First-principles data

Compound, Symmetry, Case, Theory, Remark, Result
hafnium zirconium oxide HfZrO₄, No. 7, "vacant oxygen site (Va_O), polar orthorhombic phase, Hf and Zr in alternate (001) planes, charge 0, on the O site with 2 Hf at 2.12 to 2.24 Å and 2 Zr at 2.15 to 2.26 Å", r2SCAN, "such values missed their lab check, which had only other elements", "initial-state Zr 3d BE shift vs. pristine bulk (one atom, 2.1 Å from defect center) -0.52 eV; initial-state Zr 3d BE shift vs. pristine bulk (one atom, 2.3 Å from defect center) -0.32 eV"
monoclinic ZrO2, P21/c, "C on O's site next to Si on Zr's site, charge -2, on the O site with 4 Zr at 2.15 to 2.27 Å", r2SCAN, "such values missed their lab check, which had only other elements", "initial-state Zr 3d BE shift vs. pristine bulk (one atom, 2.5 Å from defect center) -0.92 eV; initial-state Zr 3d BE shift vs. pristine bulk (one atom, 2.7 Å from defect center) -0.76 eV; initial-state Zr 3d BE shift vs. pristine bulk (one atom, 2.8 Å from defect center) -0.87 eV; initial-state Zr 3d BE shift vs. pristine bulk (one atom, 3.5 Å from defect center) -0.34 eV; initial-state Zr 3d BE shift vs. pristine bulk (one atom, 3.9 Å from defect center) -0.55 eV"